## α-AlF3 (R-3c), substitutional nickel on the aluminum site
HSE06 hybrid DFT results
remark: this method missed its lab check on levels
zero phonon line (electron capture at charge 0): 6.93 eV
relaxation energy (electron capture at charge 0): 1.41 eV
mean phonon energy (electron capture at charge 0): 87 meV
lower bound on the Huang Rhys factor (electron capture at charge 0): 16.2
classical barrier to nonradiative capture (electron capture at charge 0): 5.41 eV
emission peak if radiative (electron capture at charge 0): 5.52 eV

## sinoite (Si2ON2), gold interstitial
HSE06 hybrid DFT results
remark: a lower state may be missing; the carriers may be the host's own; this method missed its lab check on levels
zero phonon line (hole capture at charge 0): 3.70 eV
relaxation energy (hole capture at charge 0): 1.11 eV
mean phonon energy (hole capture at charge 0): 69 meV
lower bound on the Huang Rhys factor (hole capture at charge 0): 16.2
classical barrier to nonradiative capture (hole capture at charge 0): 1.51 eV
emission peak if radiative (hole capture at charge 0): 2.59 eV

## 3C-SiC, substitutional yttrium on the silicon site
DD-RSH-CAM results
remark: this method missed its lab check on levels
zero phonon line (electron capture at charge 0): 1.33 eV
relaxation energy (electron capture at charge 0): 0.58 eV
mean phonon energy (electron capture at charge 0): 75 meV
lower bound on the Huang Rhys factor (electron capture at charge 0): 7.7
classical barrier to nonradiative capture (electron capture at charge 0): 0.25 eV
emission peak if radiative (electron capture at charge 0): 0.75 eV

## HfO2 (Pca21), substitutional silicon on the hafnium site
r2SCAN with HSE06 band edges results
zero phonon line (hole capture at charge -1): 4.76 eV
relaxation energy (hole capture at charge -1): 2.06 eV
mean phonon energy (hole capture at charge -1): 49 meV
lower bound on the Huang Rhys factor (hole capture at charge -1): 41.9
classical barrier to nonradiative capture (hole capture at charge -1): 0.89 eV
emission width at 300 K (hole capture at charge -1): 0.87 eV

## InAl7N8 (Cm), cobalt interstitial, alloy with an ordered atomic arrangement
HSE06 hybrid DFT results
remark: a lower state may be missing; this method missed its lab check on levels
zero phonon line (electron capture at charge +2): 3.10 eV
relaxation energy (electron capture at charge +2): 0.93 eV
emission peak if radiative (electron capture at charge +2): 2.17 eV
emission width at 300 K (electron capture at charge +2): 0.63 eV

## α-Ga2O3, substitutional silver on the gallium site
r2SCAN with HSE06 band edges results
zero phonon line (hole capture at charge -1): 2.78 eV
relaxation energy (hole capture at charge -1): 0.92 eV
mean phonon energy (hole capture at charge -1): 56 meV
lower bound on the Huang Rhys factor (hole capture at charge -1): 16.4
classical barrier to nonradiative capture (hole capture at charge -1): 0.94 eV
emission width at 300 K (hole capture at charge -1): 0.60 eV

## zinc-blende AlAs (F-43m), interstitial W
DD-RSH-CAM results
remark: a lower state may be missing; this method missed its lab check on levels
zero phonon line (hole capture at charge 0): 1.20 eV
relaxation energy (hole capture at charge 0): 0.18 eV
mean phonon energy (hole capture at charge 0): 40 meV
lower bound on the Huang Rhys factor (hole capture at charge 0): 4.6
classical barrier to nonradiative capture (hole capture at charge 0): 1.40 eV
emission peak if radiative (hole capture at charge 0): 1.02 eV

## B-Ta2O5 (C2/c), interstitial Pd
DD-RSH-CAM results
remark: a lower state may be missing; a charge may not be stable; this method missed its lab check on levels
zero phonon line (electron capture at charge +3): 3.29 eV
relaxation energy (electron capture at charge +3): 1.48 eV
mean phonon energy (electron capture at charge +3): 77 meV
lower bound on the Huang Rhys factor (electron capture at charge +3): 19.4
classical barrier to nonradiative capture (electron capture at charge +3): 0.55 eV
emission peak if radiative (electron capture at charge +3): 1.81 eV